Within r²SCAN, a Sn atom occupying a Hf lattice site adjacent to a C atom occupying an O lattice site (Sn_Hf–C_O) in monoclinic HfO2 in P21/c (on the O site with 3 Hf neighbours at a mean 2.08 Å, net spin 1 μB at charge +3 and 0 μB at charge +2) (remark: it has rearranged away from the named sites; one charge is never the lowest (negative U); the host also self-traps holes; such barriers missed their lab check, and real ones can be far lower) is found to have a classical activation energy for hole capture at charge +2, from the CC diagram of 0.04 eV and a Marcus barrier for hole capture in charge state +2 of 0.01 eV.
Ge migration by the vacancy mechanism in Pd2Si in P-62m (on Pd's site, paired with a vacancy of Pd) was studied in RPBE on r2SCAN geometries (remark: not checked against measurements; activation energies built on it missed their lab check), where its in-plane migration barrier, (001) plane equals 1.06 eV, its Em (3D), upper bound equals 1.73 eV and its energy of the highest solute–vacancy exchange transition state above the lowest-energy solute–vacancy pair equals 0.92 eV.
Within GGA-PBEsol, the band of the N-H stretch of NH bonded to Al and N (one mode per cell) at the reacting site after the step N2H4(g) → N2H3* + H* (at two bonded surface atoms (bare Al and bare N)) on clean (10-10) surface of AlN (1.2 nm² cell) (remark: not checked against measurements; the product may have lower forms) is found to have an infrared band strength per cell for out-of-plane polarisation of 0.4 km/mol.
Within r²SCAN, a Mg atom occupying a B lattice site adjacent to a C atom occupying a B lattice site (Mg_B–C_B) in h-BN in P63/mmc (at the measured lattice, charge 0) is found to have a q_Bader(B) for one atom 4.2 Å from the defect center of 2.22 e.
Within one-shot HSE06 on r2SCAN+rVV10 orbitals and geometries, an isolated slab with 6 metal-atom layers built from bulk ferroelectric Pca21 ZrO2 in the (001) orientation (polar axis c, with 1 × (O²⁻ added on the positive face and O²⁻ taken off on the negative face) per 27 Å² cell, faces named by its polarization as cut) (remark: not checked against measurements; the film left that phase as it relaxed, and what it became depends on the search) is found to have a surface excess energy per unit area relative to the parent crystal, averaged over both sides of 1.276 J/m² and an energy difference E − Em (m: bulk monoclinic P21/c phase) of 416.8 meV per cation.
Within r2SCAN+rVV10, an anatase cell of 16 TiO2 units with 1 Zn and 2 Sb occupying Ti positions (lowest arrangement found, stress-free, space group C2) (remark: not checked against measurements) is found to have a lattice constant along the shortest axis of 3.798 Å, a length of the intermediate cell axis of 3.798 Å, a maximum lattice parameter of 9.643 Å, a V/f.u. of 34.78 Å³ and a largest deviation of an atom from its ideal position of 0.16 Å.
Within r2SCAN+rVV10, the band of the O-H stretch of OH bonded to Si (5 modes per cell) at the reacting site before the step O-H* + MoO2Cl2 → O-MoO2Cl* + HCl on OH–Si(111) with one OH on every atop site (1.2 nm² cell) (remark: an idealized termination) is found to have a mean internuclear distance r of the bonds taking part in the stretch of 0.964 Å and a Cartesian interatomic force constant along the bond of 48.8 eV/Å².
the reaction CH3CH2I* → C2H5* + I* on Ru(0001) precovered with 9.8 CO per nm² (1.02 nm² cell) was studied in rev-vdW-DF2 (remark: this method missed its lab check on clean surfaces' barriers), where its Ea from the adsorbed reactant equals 0.68 eV, its reverse activation energy relative to the separately adsorbed products equals 1.41 eV and its change in transition-state energy from the clean surface, with both energies relative to the gas equals 0.64 eV.
A W atom (in F5W; bonded to 5 F, and to O of the surface) of the adsorbed product of the step O-H* + WF6 → O-WF5* + HF on OH- and H-passivated Ge(100)-2×1 (one of each per dimer, OH lining one side of the row and H the other) (coverage 0.78 per nm²) was studied in PBEsol ΔSCF on r2SCAN+rVV10 geometries (remark: its lab check passed, but had no case like this; its calibration, in a metal, may not carry over; the product may have lower forms; less sure, as electrons probably drifted into a level that the hole pulls down; functionals disagree widely; less sure for a transition metal in a compound), where its W 4f7/2 binding energy (referenced to the vacuum level of the adsorbate-free surface, calibrated to one measured line) equals 40.12 eV.
An O atom (neighbours Ga at 1.82 Å (which has 4 O), Ga at 1.97 Å (4 O), In at 2.10 Å (5 O); 2.28 Å from the defect) at an O vacancy (charge +2; the missing O was bonded to 1 In and 2 Ga; nearest metals Ga at 2.2 Å, In at 2.3 Å, Ga at 2.7 Å, Ga at 2.9 Å and Ga at 3.3 Å) in non-crystalline In-Ga oxide of metal composition In:Ga = 1:5 was studied in LAK on r2SCAN geometries (remark: such values missed their lab check; a learned potential made the glass), where its C_Q (e²qQ/h) of ¹⁷O equals 6.75 MHz and its EFG tensor asymmetry equals 0.24.
The adsorbed product of the step O-H* + (O)2Zr(C5H5)(NMe2)* → (O)3Zr(C5H5)* + HNMe2 (earlier: ZrCp(NMe2)3 binds at O-H and loses NMe2 as HNMe2, then the grafted group loses NMe2 as HNMe2 to another O-H) on amorphous SiO2 surface at a coverage of 4.1 OH per nm² (coverage 0.69 per nm²) was studied in r2SCAN on r2SCAN+rVV10 geometries (remark: one small patch, and a learned potential made the glass; the surface is metastable, as it has a lower form; the product may have lower forms), where its change in vacuum level on adsorption (after minus before) equals -0.39 eV.
Within PBEsol (partly with r2SCAN force constants) + T-matrix, interstitial Ni in wurtzite GaN in P63mc (charge +2, 2 unpaired electrons) (remark: not checked against measurements; the defect's scattering is probably a little low; a charged defect's resonance can depend on the cell's size; leaves out scattering by the defect's spin or reorientation) is found to have a f_res,min from the phonon scattering phase shifts, sharp or broad resonance of 2.8 THz.
F on O's site next to a vacancy of Zr in ZrSiO4 in I41/amd (charge -3, atom: Si with 3 O at 1.60 Å and 1 F at 1.62 Å, 1.6 Å from the defect) was studied in PBEsol ΔSCF on r2SCAN geometries (remark: such values missed their lab check; the frozen core may make Si's shifts 10 to 20% too large), where its Si 2p binding energy shift with respect to the pristine bulk equals 0.03 eV.
Within rev-vdW-DF2, an ordered monolayer of the alkyne C12H5F17 (R-C≡CH → RCC* + ½ H2, R = 1H,1H,2H,2H-perfluorodecyl) on bare Cu(100) surface (2.63 molecules per nm², 1 per cell) (remark: this kind of calculation missed its lab check; such tilts were far too large) is found to have a tail-group tilt (from surface normal) of 52 °.
the aqueous reaction HF + C6H10O3Si2 (SMILES O[Si](O)(O[SiH3])c1ccccc1) → SiH3(OH) + C6H7FO2Si (SMILES O[Si](O)(F)c1ccccc1) (undissociated molecules at 1 mol/L in pure water, no explicit solvent) was studied in ωB97M-V/SMD//B3LYP-D4 (remark: checked against only a few measurements; the continuum hydrates HF too weakly), where its reaction free energy at 25 °C equals -29.3 kJ/mol and its reaction energy (electronic, no ZPE or thermal corrections) equals -24.1 kJ/mol.
An O atom (bonded to 1 In, 1 Ga and 1 Zn; 2.71 Å from the defect) at an O vacancy holding one H (charge -1; as H on metal; the missing O was bonded to 2 In, 1 Ga and 1 Zn; nearest metals In at 1.7 Å, Ga at 2.0 Å, In at 2.4 Å, Zn at 2.7 Å and Zn at 3.4 Å) in low-density non-crystalline InGaZnO4 (mass density 4.75 g/cm³) was studied in LAK on r2SCAN geometries (remark: such values missed their lab check; a learned potential made the glass; it may ionize in a larger cell; metals trap two of the electrons, and in HSE06 such forms are almost never as stable as charge +1), where its C_Q (e²qQ/h) of ¹⁷O equals 5.09 MHz.
Within LDA, a (110) superlattice of perovskite CaTiO3 and CaZrO3 (1 and 1 cation planes in turn, stress-free) (remark: not checked against measurements) is found to have an E − 0.5 E(perovskite CaTiO3) − 0.5 E(perovskite CaZrO3) of 96.7 meV per formula unit.
Within ωB97X-D3(BJ), the transition state of the gas-phase protolysis Pt(MeCp)(CH3)2F + HF → Pt(MeCp)(CH3)F2 + CH4 (singlet path) is found to have an imaginary frequency magnitude of 638 cm⁻¹, a r(Pt–H) for the extra bond linking the two reactants of 1.82 Å, a Mayer bond order (MBO) of the additional Pt–H bond linking the reactants of 0.16 and a Hirshfeld fragment charge (first reactant) of 0.26 e.
Ar interstitial migration in Ni3Si in Pm-3m (at rest Ar takes a site of Si and pushes that atom out, under 1 bar of Ar, as if the solution stayed dilute and no compound formed) was studied in r2SCAN + harmonic transition-state theory (remark: not checked against measurements; the lowest interstitial has a host atom off its site, which may take a high barrier to reach; in the undisturbed crystal it would dissolve less, bind to vacancies more strongly and perhaps move faster; the small cell strains the interstitial, raising its energy; the small cell strains the saddle, raising its energy; reaching this path from the most stable site may cost more), where its base-10 logarithm of the permeability in atoms per meter per second at 100 °C equals -154.5, its base-10 logarithm of the permeability in atoms per meter per second at 400 °C equals -78.8 and its base-10 logarithm of the permeability in atoms per meter per second at 800 °C equals -43.7.
Within optB88-vdW//rev-vdW-DF2, SiI2CH3* decomposition to CH3* and SiI2* over the Si-terminated (210) facet of HfSi (lattice parameters ordered b < c < a) (remark: the same calculation in rev-vdW-DF2 missed its lab check; only an estimate, as no saddle converged) is found to have an Ea from the adsorbed reactant of 1.94 eV.
Within r²SCAN, an In atom (bonded to 6 O at 2.12 to 2.31 Å) in amorphous In-Ga-Zn oxide (In:Ga:Zn = 2:3:1) (defect-free, quenched sample 4) (remark: such values missed their lab check, which had only other elements; a learned potential made the glass; the sign means little, as η is near 1) is found to have a QCC C_Q for In-115 of -133 MHz and an EFG tensor asymmetry of 0.96.
Within r2SCAN+rVV10, initially bare Ta(110), after adsorbing 9.8 O per nm² (0.92 nm² cell) (remark: this method missed its lab check on level shifts) is found to have a work function of 4.75 eV and a modification-induced work function change, ΔΦ of -0.20 eV.
Within r2SCAN+rVV10//rev-vdW-DF2, the reaction HCOOH* → HCOO* + H* on Rh(111) precovered with 1.3 (Cp) per nm² (1.57 nm² cell) (remark: the same calculation in rev-vdW-DF2 missed its lab check on clean surfaces' barriers; any barrier to entering the layer is left out; the slab's lower magnetic state isn't used) is found to have an energy of the activated complex relative to the reactant in the gas phase of -0.63 eV.
Within RPBE//rev-vdW-DF2, an adlayer of MeCp on Ir(100) (1.19 nm² cell) (remark: not checked against measurements) is found to have an average formation energy per adsorbate at a coverage of 0.8 nm⁻², relative to gas-phase CH4 and H2 of 5.59 eV, an average formation energy per adsorbate at a coverage of 1.7 nm⁻², relative to gas-phase CH4 and H2 of 5.67 eV, an average formation energy per adsorbate at a coverage of 2.5 nm⁻², relative to gas-phase CH4 and H2 of 6.06 eV and an average formation energy per adsorbate at a coverage of 3.4 nm⁻², relative to gas-phase CH4 and H2 of 6.52 eV.
Within GGA-PBEsol, the band of the antisymmetric N-C stretch of CH3 bonded to N (the lower in wavenumber of 2 such; one mode per cell) at the reacting site after the step SiMe2(NMe2)2 → SiMe2(NMe2)* + NMe2* on α-Al2O3(0001) surface without adsorbates (1.4 nm² cell) (remark: such values missed their lab check in r2SCAN+rVV10; other bonds also changed, which the equation doesn't show; the product may have lower forms) is found to have a harmonic wavenumber of 1017 cm⁻¹.
the gas-phase protolysis ScCp2Cl + HCOOH → Sc(HCOO)CpCl + CpH was studied in PW6B95-D3(BJ)//ωB97X-D3(BJ) (remark: the same calculation in ωB97M-V missed its lab check on transition metals' reaction enthalpies), where its ΔH_rxn at 298 K equals -30.8 kJ/mol.
Within r2SCAN on HSE06 geometries, a Hf atom occupying a Si lattice site adjacent to a C atom occupying a Si lattice site (Hf_Si–C_Si) in beta-Si3N4 (charge -1, spin 1/2, about Cs symmetry, nucleus: Si with 4 N at 1.73 to 1.74 Å, 2.65 Å from the atom with the most spin, mean of 2 alike) (remark: the isotropic part lacks core polarization) is found to have an isotropic part of the ²⁹Si hyperfine tensor of -30.1 MHz and a silicon-29 dipolar hyperfine coupling constant (A∥ − A_iso)/2 of -1.96 MHz.
Ordered Ir-for-W substitution (1 per 16 W sites) in W in Im-3m (neutral W15Ir cell of symmetry Pm-3m, in tension along [100], other stresses relaxed) was studied in r²SCAN, where its Cauchy stress at 1% tensile strain equals 3.85 GPa, its Cauchy stress at 2.5% tensile strain equals 9.07 GPa, its Cauchy stress at 5% tensile strain equals 16.2 GPa, its Cauchy stress at 7.5% tensile strain equals 21.4 GPa, its Cauchy stress at 10% tensile strain equals 24.5 GPa and its Cauchy stress at 12.5% tensile strain equals 25.6 GPa.
One impact of a neutral 5 eV O atom on bare TiN(100) (incident along the normal, aimed at a point 0.1 Å from the highest Ti atom, on a line that passes 0.10 Å from Ti 0.2 Å below the top and 0.10 Å from N 2.2 Å below the top, slab at 0 K, at the moment of the greatest force on the projectile) was studied in r²SCAN (remark: not checked against measurements; one trajectory, not a mean), where its potential energy with respect to the substrate at rest and the projectile at infinite separation equals 4.37 eV.
Within r²SCAN, an O atom (bonded to 1 In and 2 Ga; 2.32 Å from the defect) at interstitial H (charge -1; as H on metal; nearest metals Ga at 1.6 Å, In at 2.1 Å, Ga at 2.8 Å, Ga at 2.8 Å and Ga at 2.8 Å) in non-crystalline In-Ga oxide of metal composition In:Ga = 1:2 (remark: not checked against measurements; a learned potential made the glass; usually not the lowest form at this charge; without the cell's charged background, about 0.2 eV higher per unit of positive charge; with the core hole its sign may differ) is found to have an initial-state ΔBE(O 1s) vs. the O mean in the defect-free film of -0.41 eV and an initial-state chemical shift of the O 1s XPS binding energy from the same atom's defect-free value of -0.19 eV.
A free-standing (010) slab, 3.89 nm thick, of HfSi2 in Cmcm (26 atomic layers, both faces Si-terminated and cut 2.10 Å above the next Hf layer) was studied in RPBE on rescaled r2SCAN geometries (remark: this method missed its lab check on elements' work functions), where its work function equals 5.13 eV.
(Ba, Nb) co-doped monoclinic Hf0.5Zr0.5O2 (P21/c) with 6.25% Ba and 12.5% Nb on the cation sites (stress-free, one quasi-random Hf13Zr13Nb4Ba2O64 cell) was studied in GGA-PBEsol (remark: not checked against measurements; the monoclinic phase is strongly distorted), where its energy difference from the polar Pca2_1 phase, E − E(Pca2_1) equals -61.0 meV per formula unit.